Computed values

gaseous LaCl3(C2H4), name: trichloro(ethylene)lanthanum
functional: ωB97M-V//ωB97X-D3(BJ)
Cl 3p share of the orbital emptied by vertical ionization: 96 %
root-mean-square radius of the orbital emptied by vertical ionization: 2.7 Å

gaseous SnCl4(NH3), name: amminetetrachlorotin
functional: ωB97M-V//ωB97X-D3(BJ)
Cl 3p share of the orbital emptied by vertical ionization: 99 %
root-mean-square radius of the orbital emptied by vertical ionization: 1.8 Å

gaseous SiCl3(OH), name: trichloro(hydroxy)silane
functional: ωB97M-V//ωB97X-D3(BJ)
Cl 3p share of the orbital emptied by vertical ionization: 100 %
root-mean-square radius of the orbital emptied by vertical ionization: 2.2 Å

gaseous AlCl3(C2H4), name: trichloro(ethylene)aluminium
functional: ωB97M-V//ωB97X-D3(BJ)
Cl 3p share of the orbital emptied by vertical ionization: 100 %
root-mean-square radius of the orbital emptied by vertical ionization: 2.3 Å

gaseous SnFCl3, name: trichlorofluorotin
functional: ωB97M-V//ωB97X-D3(BJ)
Cl 3p share of the orbital emptied by vertical ionization: 99 %
root-mean-square radius of the orbital emptied by vertical ionization: 2.2 Å

gaseous SrCl2, name: strontium dichloride
functional: ωB97M-V//ωB97X-D3(BJ)
Cl 3p share of the orbital emptied by vertical ionization: 97 %
root-mean-square radius of the orbital emptied by vertical ionization: 2.7 Å

gaseous SiCl(OH)3, name: chlorotrihydroxysilane
functional: ωB97M-V//ωB97X-D3(BJ)
Cl 3p share of the orbital emptied by vertical ionization: 67 %
O 2p share of the orbital emptied by vertical ionization: 32 %
root-mean-square radius of the orbital emptied by vertical ionization: 1.8 Å

gaseous TiCl3(OAc), name: (acetato)trichlorotitanium
functional: ωB97M-V//ωB97X-D3(BJ)
Cl 3p share of the orbital emptied by vertical ionization: 99 %
root-mean-square radius of the orbital emptied by vertical ionization: 2.1 Å

gaseous CH3Cl, name: chloromethane
functional: ωB97M-V//ωB97X-D3(BJ)
Cl 3p share of the orbital emptied by vertical ionization: 88 %
H 1s share of the orbital emptied by vertical ionization: 8 %
root-mean-square radius of the orbital emptied by vertical ionization: 1.3 Å

gaseous BeCl2, name: beryllium dichloride
functional: ωB97M-V//ωB97X-D3(BJ)
Cl 3p share of the orbital emptied by vertical ionization: 100 %
root-mean-square radius of the orbital emptied by vertical ionization: 2.1 Å

gaseous BHMeCl, name: chloro(methyl)borane
functional: ωB97M-V//ωB97X-D3(BJ)
Cl 3p share of the orbital emptied by vertical ionization: 62 %
H 1s share of the orbital emptied by vertical ionization: 15 %
C 2p share of the orbital emptied by vertical ionization: 14 %
B 2p share of the orbital emptied by vertical ionization: 5 %
root-mean-square radius of the orbital emptied by vertical ionization: 1.7 Å

gaseous PbCl4, name: lead tetrachloride
functional: ωB97M-V//ωB97X-D3(BJ)
Cl 3p share of the orbital emptied by vertical ionization: 99 %
root-mean-square radius of the orbital emptied by vertical ionization: 1.7 Å

gaseous CCl4, name: carbon tetrachloride
functional: ωB97M-V//ωB97X-D3(BJ)
Cl 3p share of the orbital emptied by vertical ionization: 100 %
root-mean-square radius of the orbital emptied by vertical ionization: 2.1 Å

gaseous BCl3(PMe3), name: trichloro(trimethylphosphine)boron
functional: ωB97M-V//ωB97X-D3(BJ)
Cl 3p share of the orbital emptied by vertical ionization: 62 %
P 3p share of the orbital emptied by vertical ionization: 21 %
C 2p share of the orbital emptied by vertical ionization: 5 %
root-mean-square radius of the orbital emptied by vertical ionization: 2.2 Å

gaseous CuCl(CNMe), name: chloro(methyl isocyanide)copper
functional: ωB97M-V//ωB97X-D3(BJ)
Cl 3p share of the orbital emptied by vertical ionization: 62 %
Cu 3d share of the orbital emptied by vertical ionization: 34 %
root-mean-square radius of the orbital emptied by vertical ionization: 1.6 Å

gaseous TiHCl3, name: trichlorohydridotitanium
functional: ωB97M-V//ωB97X-D3(BJ)
Cl 3p share of the orbital emptied by vertical ionization: 100 %
root-mean-square radius of the orbital emptied by vertical ionization: 2.4 Å